First-principles data

Q: What does r2SCAN-D4//PBE0-D3(BJ) give for the gas-phase reaction MgMe2 + H2O → MgMe(OH) + CH4 (remark: not checked against measurements)?
A: The reaction enthalpy at 298 K is -142.0 kJ mol⁻¹.

Q: What does ωB97M-V//ωB97X-D3(BJ) give for the gas-phase abstraction ZrCl4 + SiCl3 → ZrCl3 + SiCl4 (remark: this method missed its lab check on transition metals' reaction enthalpies)?
A: The enthalpy of reaction at 298 K is 6.6 kJ mol⁻¹, the Gibbs free energy change for the reaction at 100 °C and 1 bar is 10.1 kJ mol⁻¹, the Gibbs free energy change for the reaction at 200 °C and 1 bar is 11.2 kJ mol⁻¹, the Gibbs free energy change for the reaction at 300 °C and 1 bar is 12.2 kJ mol⁻¹ and the Gibbs free energy change for the reaction at 400 °C and 1 bar is 13.3 kJ mol⁻¹.

Task: estimate the ωB97M-V//PBE0-D3(BJ) result for the gas-phase reaction SiI3OC(CH3)(CHC(CH3)(O)) → CH3C(O)CHCCH2 + SiI3OH (remark: not checked against measurements).
Answer: reaction enthalpy at 298 K 134.6 kJ mol⁻¹

Q: What does CCSD(T)//PBE0-D3(BJ) give for the gas-phase reaction RuOF4 → RuF4 + O (remark: not checked against measurements)?
A: The reaction enthalpy at 298 K is 333.7 kJ mol⁻¹.

Q: What does PW6B95-D3(BJ)//ωB97X-D3(BJ) give for the gas-phase protolysis MoH2Cp2 + CH3OH → MoH2(CH3O)Cp + CpH (remark: the same calculation in ωB97M-V missed its lab check on transition metals' reaction enthalpies)?
A: The enthalpy of reaction at 298 K is 149.5 kJ mol⁻¹.

Task: estimate the PW6B95-D3(BJ)//ωB97X-D3(BJ) result for the gas-phase oxidative addition RhCl(CO)2 + H2 → RhH2Cl(CO)2 (remark: the same calculation in ωB97M-V missed its lab check on transition metals' reaction enthalpies; a species has a lower, rearranged form).
Answer: enthalpy of reaction at 298 K -19.1 kJ mol⁻¹

Q: What does CCSD(T)//PBE0-D3(BJ) give for the gas-phase reaction In(OiPr)3 + H2S → In(OiPr)2(SH) + iPrOH (remark: not checked against measurements)?
A: The reaction enthalpy at 298 K is -50.4 kJ mol⁻¹.

Task: estimate the ωB97M-V//PBE0-D3(BJ) result for the gas-phase reaction InEt2(hmds) + HF → InEt2F + SiMe3(NHSiMe3) (hmds: bis(trimethylsilyl)amido) (remark: not checked against measurements).
Answer: reaction enthalpy at 298 K -44.8 kJ mol⁻¹, ΔG (298 K, 1 bar) -62 kJ mol⁻¹, ΔG (500 K, 1 bar) -75 kJ mol⁻¹ and ΔG (700 K, 1 bar) -89 kJ mol⁻¹

Q: What does PBE0-D3(BJ)//ωB97X-D3(BJ) give for the gas-phase ligand exchange Pt(MeCp)(CH3)3 + AlCl3 → Pt(MeCp)(CH3)2Cl + Al(CH3)Cl2 (remark: not checked against measurements)?
A: The enthalpy of reaction at 298 K is 59.8 kJ mol⁻¹.

Q: What does PBE0-D3(BJ)//ωB97X-D3(BJ) give for the gas-phase reaction CH3CH2OH + Si(O)(OSiH3)3 → CH3CHOH + Si(OH)(OSiH3)3 (second reactant: a molecular model of a non-bridging oxygen, which is an Si-O radical; surface modeled: silica) (remark: not checked against measurements)?
A: The enthalpy of reaction at 298 K is -117.5 kJ mol⁻¹.

Q: What does rev-vdW-DF2//PBE0-D3(BJ) give for the gas-phase reaction Si(CH3)3(OC(CH3)(CHC(CH3)(O))) → Hacac + Si(CH2)(CH3)2 (Hacac: acetylacetone (enol)) (remark: not checked against measurements)?
A: The reaction enthalpy at 298 K is 242.7 kJ mol⁻¹.

Task: estimate the ωB97M-V//ωB97X-D3(BJ) result for the gas-phase reaction HfCp2Cl2 + cyclo[NHSiH2NHSiH2] → Hf(cyclo[NSiH2NHSiH2])Cp2Cl + HCl (second reactant: a molecular model of a silazane ring of two Si; surface modeled: silicon nitride) (remark: not checked against measurements; a structure keeps a stray imaginary mode).
Answer: enthalpy of reaction at 298 K 65.0 kJ mol⁻¹, Gibbs free energy change for the reaction at 100 °C and 1 bar 77.4 kJ mol⁻¹, Gibbs free energy change for the reaction at 200 °C and 1 bar 81.2 kJ mol⁻¹, Gibbs free energy change for the reaction at 300 °C and 1 bar 85.0 kJ mol⁻¹ and Gibbs free energy change for the reaction at 400 °C and 1 bar 88.8 kJ mol⁻¹

Task: estimate the r2SCAN-D4//ωB97X-D3(BJ) result for the ligand-exchange pathway from IrF6 + TiCl4 to IrClF5 + TiCl3F in the gas phase (remark: not checked against measurements; strong spin-orbit coupling is left out).
Answer: enthalpy of reaction at 298 K -58.6 kJ mol⁻¹

Q: What does PW6B95-D3(BJ)//ωB97X-D3(BJ) give for the gas-phase abstraction TiCpCl3 + CH3 → TiCpCl2 + CH3Cl (remark: the same calculation in ωB97M-V missed its lab check on transition metals' reaction enthalpies)?
A: The enthalpy of reaction at 298 K is -14.0 kJ mol⁻¹.

Q: What does PBE0-D3(BJ) give for the gas-phase reaction Co(iPr-amd)2 → Co(iPr-amd)(CH3) + CH3CH(CH3)NC(CH3)NCHCH3 (iPr-amd: N,N'-diisopropylacetamidinate) (remark: not checked against measurements)?
A: The reaction enthalpy at 298 K is 249.2 kJ mol⁻¹ and the reaction entropy change, ΔSr, at 298 K and 1 bar is 222 J/(mol K).

Task: estimate the PW6B95-D3(BJ)//ωB97X-D3(BJ) result for the reaction of SiH2I2 with SiH4 to form SiH3SiH2I and HI in the gas phase (remark: not checked against measurements).
Answer: enthalpy of reaction at 298 K 73.6 kJ mol⁻¹

Task: estimate the r2SCAN-D4//PBE0-D3(BJ) result for the gas-phase reaction SiH3Et → SiH2 + C2H6.
Answer: reaction enthalpy at 298 K 237.8 kJ mol⁻¹

Task: estimate the PW6B95-D3(BJ)//ωB97X-D3(BJ) result for the gas-phase reaction Ru(dmpd)2 + Si(NH2)4 → Ru(NHSi(NH2)3)(dmpd) + Hdmpd (second reactant: a molecular model of an amino group; surface modeled: silicon nitride; Hdmpd: 2,4-dimethyl-1,3-pentadiene, dmpd: 2,4-dimethylpentadienyl) (remark: not checked against measurements; the new group bends back onto the metal, which a surface may not allow).
Answer: enthalpy of reaction at 298 K 87.5 kJ mol⁻¹

Q: What does PBE0-D3(BJ)//ωB97X-D3(BJ) give for the gas-phase oxidative addition Ni(PF3)3 + SiH4 → NiH(SiH3)(PF3)3 (remark: the same calculation in ωB97M-V missed its lab check on transition metals' reaction enthalpies; a species has a lower, rearranged form; a species is a high-lying triplet, not what would really form)?
A: The enthalpy of reaction at 298 K is 153.3 kJ mol⁻¹.

Task: estimate the PW6B95-D3(BJ)//ωB97X-D3(BJ) result for the homogeneous gas-phase conversion of WF6 to W(N(CH3)2)F5 by ligand exchange with Al(N(CH3)2)3 releasing Al(N(CH3)2)2F (remark: not checked against measurements).
Answer: enthalpy of reaction at 298 K -92.5 kJ mol⁻¹

Task: estimate the r2SCAN-D4//PBE0-D3(BJ) result for the gas-phase reaction Mg(acac)2 + H2O → Mg(OH)(acac) + Hacac (acac: acetylacetonato) (remark: not checked against measurements).
Answer: reaction enthalpy at 298 K 139.2 kJ mol⁻¹

Task: estimate the r2SCAN-D4//PBE0-D3(BJ) result for the gas-phase reaction P(NEtMe)3 + NH3 → P(NH2)(NEtMe)2 + HNEtMe (remark: not checked against measurements).
Answer: reaction enthalpy at 298 K 6.0 kJ mol⁻¹

Task: estimate the PW6B95-D3(BJ)//ωB97X-D3(BJ) result for the gas-phase abstraction AlH(CH3)2 + Cl → Al(CH3)2 + HCl.
Answer: enthalpy of reaction at 298 K -78.6 kJ mol⁻¹

Task: estimate the PBE0-D3(BJ)//ωB97X-D3(BJ) result for the gas-phase reaction Al(CH3CH(CH3)O)(CH3)2 + SiF(OH)(OSiH3)2 → Al(OSiF(OSiH3)2)(CH3)2 + CH3CH(CH3)OH (second reactant: a molecular model of a silanol beside a fluoride; surface modeled: silica) (remark: not checked against measurements; the pair has a much lower bound form, so the molecule may stay on the site instead; the new group bends back onto the metal, which a surface may not allow).
Answer: enthalpy of reaction at 298 K -36.0 kJ mol⁻¹